ordered Cd<sub>0.5</sub>Zn<sub>0.5</sub>Cl<sub>2</sub>, isolated sheet, +3.6% equibiaxial in-plane strain by PBEsol (remark: doubtful) -> hole mass (harmonic mean over directions) 1.970 m_e
ordered Ge<sub>0.5</sub>Si<sub>0.5</sub>O<sub>2</sub> (No. 4), (001) biaxial strain, ε = +3% by PBEsol -> hole mass (harmonic mean over directions) 2.519 m_e
MgZnO2 (Pm), -2.25% biaxial strain in the (001) plane, other dimensions held by LDA -> hole mass (harmonic mean over directions) 1.107 m_e
ordered Sc<sub>0.5</sub>Al<sub>0.5</sub>BN<sub>2</sub> (No. 111) by PBEsol -> hole mass (harmonic mean over directions) 1.481 m_e, shear modulus (Hill average) 66.45 GPa, Young's modulus (Hill average) 182.3 GPa, elastic constant C11 304.0 GPa, elastic constant C12 205.9 GPa
TiGe3O8 (C2/m), +1% biaxial strain in the (010) plane by PBE -> hole mass (harmonic mean over directions) 1.487 m_e
ordered Hf<sub>0.5</sub>Zr<sub>0.25</sub>Ti<sub>0.25</sub>O<sub>2</sub> (No. 25) by SCAN -> hole mass (harmonic mean over directions) 1.624 m_e
Sc<sub>2</sub>AlBN<sub>4</sub> (No. 8), cell parameters taken from Ga<sub>2</sub>AlBN<sub>4</sub> by rev-vdW-DF2 (remark: doubtful) -> hole mass (harmonic mean over directions) 2.119 m_e
ScPb<sub>2</sub>SbO<sub>6</sub> (No. 123), (100) biaxial strain, ε = +3.6% by PBE -> hole mass (harmonic mean over directions) 0.617 m_e, energy relative to the unstrained cell 26.94 meV/atom, mean in-plane stress, positive in tension 8.215 GPa
YGa<sub>2</sub>AlN<sub>4</sub> (No. 6) by LAK -> hole mass (harmonic mean over directions) 1.633 m_e
ordered Cd<sub>0.5</sub>Zn<sub>0.5</sub>Te (No. 156) by PBEsol -> hole mass (harmonic mean over directions) 0.182 m_e
Ga<sub>3</sub>BP<sub>4</sub> (No. 160) by PBEsol -> hole mass (harmonic mean over directions) 0.230 m_e
LiBiO<sub>3</sub> (No. 167) by PBEsol (remark: doubtful) -> hole mass (harmonic mean over directions) 2.630 m_e
YIn<sub>2</sub>AlO<sub>6</sub> (No. 146), uniaxially strained by -0.8% along [0001] by r²SCAN -> hole mass (harmonic mean over directions) 2.236 m_e, energy relative to the unstrained cell 0.547 meV/atom, uniaxial stress, positive in tension -1.563 GPa
Pb<sub>3</sub>ZrTi<sub>2</sub>O<sub>9</sub> (No. 65) by AM05 (remark: doubtful) -> hole mass (harmonic mean over directions) 0.490 m_e
ordered Rb<sub>0.5</sub>Li<sub>0.5</sub>TaO<sub>3</sub> (No. 38), (001) biaxial strain, ε = -2% by revPBE -> hole mass (harmonic mean over directions) 1.691 m_e, energy relative to the unstrained cell 11.07 meV/atom, mean in-plane stress, positive in tension -6.761 GPa
ScTaO4 (I-4m2) by PBEsol -> hole mass (harmonic mean over directions) 1.754 m_e, shear modulus (Hill average) 55.52 GPa, Young's modulus (Hill average) 150.8 GPa, elastic constant C11 399.4 GPa, elastic constant C12 102.1 GPa
ZrSiN<sub>2</sub>O (No. 9) by PBEsol (remark: doubtful) -> hole mass (harmonic mean over directions) 1.905 m_e
Mg2GeSiN4 (Pc), +2% uniaxial strain along [100], other dimensions held by LDA -> hole mass (harmonic mean over directions) 1.570 m_e, energy relative to the unstrained cell 4.086 meV/atom, uniaxial stress, positive in tension 6.129 GPa
In2SeS (Pmn21), at 6 GPa by GLLB-SC -> hole mass (harmonic mean over directions) 0.244 m_e
YGaN2 (R-3m) by WC -> hole mass (harmonic mean over directions) 0.677 m_e
Be<sub>2</sub>PI (No. 156) by LDA -> hole mass (harmonic mean over directions) 0.502 m_e, shear modulus (Hill average) 27.60 GPa, Young's modulus (Hill average) 69.47 GPa, elastic constant C11 153.1 GPa, elastic constant C12 48.20 GPa
ordered MgGe<sub>0.5</sub>Si<sub>0.5</sub>O<sub>3</sub> (No. 146) by r²SCAN -> hole mass (harmonic mean over directions) 2.284 m_e
GeHf<sub>5</sub>N<sub>8</sub> (No. 82), (001) biaxial strain, ε = -0.75% by PBE -> hole mass (harmonic mean over directions) 1.618 m_e, energy relative to the unstrained cell 0.716 meV/atom, mean in-plane stress, positive in tension -0.957 GPa
Sn4S5Se3 (P3m1) by LDA -> hole mass (harmonic mean over directions) 0.574 m_e